Calculations on the reaction O-H* + Ru(EtCp)(dmpd) → O-Ru(EtCp)* + Hdmpd (Ru(EtCp)(dmpd) = (2,4-dimethylpentadienyl)(ethylcyclopentadienyl)ruthenium) at a full inhibitor layer of (dimethylamino)trimethylsilane (bound by SiMe3(NMe2) + H* → SiC3H9* + C2H7N; 2.8 per nm²), less one molecule per cell, on amorphous SiO2 with 4.1 OH per nm² (1.45 nm² cell, gas at 10 Pa) with transition-state theory on r2SCAN+rVV10 (remark: not checked against measurements; from a constrained structure, not a true saddle; one patch of a glass that a learned potential made; the slab has a lower form; the top may be a constrained point on the way into the layer; with estimated vibrations) yield a Arrhenius activation energy of the reaction from the adsorbed state (250 °C) of 1.72 eV, a log10 of the prefactor of the reaction from the adsorbed state in s⁻¹ (250 °C) of 13.4, a log10 of the rate constant of the reaction from the adsorbed state in s⁻¹ (250 °C) of -3.2, a log10 of the reverse rate constant in s⁻¹ (250 °C) of 3.4 and a log10 of the reaction probability per collision (250 °C) of -15.7.